- Sb4S3SeTe2, sheet, +1% uniaxial strain along a shortest lattice vector: SCAN computed band gap E$_g$ 0.74 eV